Computed values

Within DFT-r2SCAN, Mn2SiO4 (space group Fddd) is found to have an energy relative to competing phases of 10 meV atom⁻¹.
Within r²SCAN+rVV10, Ga2SbAs3 (space group P3m1) is found to have an energy relative to competing phases of 78 meV atom⁻¹, a crystal binding energy relative to isolated atoms of 3.23 eV atom⁻¹ and a DOS at the Fermi level of 0.17 per eV per atom.
Within r²SCAN+rVV10, Cs2SrCdI6 (space group P-3m1) is found to have an energy relative to competing phases of 27 meV atom⁻¹.
FeCoNi₂B₂ (space group Fmm2, no. 42) was studied in DFT-r2SCAN, where its energy relative to competing phases equals 50 meV atom⁻¹ and its DOS at the Fermi level equals 0.58 per eV per atom.
Ag₂TaNbTe₅ (space group P1̄, no. 2) was studied in r²SCAN+rVV10, where its energy relative to competing phases equals 39 meV atom⁻¹, its crystal binding energy relative to isolated atoms equals 4.09 eV atom⁻¹ and its DOS at the Fermi level equals 0.27 per eV per atom.
Mg3BiAs2P (space group P63mc) was studied in r²SCAN+rVV10, where its energy relative to competing phases equals 80 meV atom⁻¹ and its crystal binding energy relative to isolated atoms equals 3.03 eV atom⁻¹.
Within DFT-r2SCAN, AgPtAuO2 (space group P2/m) is found to have an energy relative to competing phases of 39 meV atom⁻¹ and a DOS at the Fermi level of 0.27 per eV per atom.
Mg₂Cr₅C₃ (space group P2₁/m, no. 11) was studied in DFT-r2SCAN, where its energy relative to competing phases equals 54 meV atom⁻¹, its crystal binding energy relative to isolated atoms equals 4.32 eV atom⁻¹ and its DOS at the Fermi level equals 0.46 per eV per atom.
Within DFT-r2SCAN, Nb₃V₂Ge (space group C2, no. 5) is found to have an energy relative to competing phases of 28 meV atom⁻¹ and a DOS at the Fermi level of 0.86 per eV per atom.
iron monosulfide (space group P2/c, no. 13) was studied in DFT-r2SCAN, where its energy relative to competing phases equals 31 meV atom⁻¹ and its DOS at the Fermi level equals 0.13 per eV per atom.
Ti₇Mn₂Cu₃O₂ (space group Imma, no. 74) was studied in DFT-r2SCAN, where its energy relative to competing phases equals 26 meV atom⁻¹ and its DOS at the Fermi level equals 0.54 per eV per atom.
Sr₂Gd₂O₅ (space group Pbam, no. 55) was studied in DFT-r2SCAN, where its energy relative to competing phases equals 35 meV atom⁻¹.
Pb₃Yb₂SnTe₆ (space group P3m1, no. 156) was studied in r²SCAN+rVV10 (remark: with spin-orbit coupling), where its energy relative to competing phases equals 45 meV atom⁻¹.
Within r²SCAN+U, double perovskite Nd₂CoMnO₆ is found to have an energy relative to competing phases of -63 meV atom⁻¹.
Within DFT-r2SCAN, Ca₃TiOS₄ (space group P1̄, no. 2) is found to have an energy relative to competing phases of 64 meV atom⁻¹.
CuNiCoSnS₄ (space group I4̄, no. 82) was studied in r²SCAN+rVV10, where its energy relative to competing phases equals 77 meV atom⁻¹.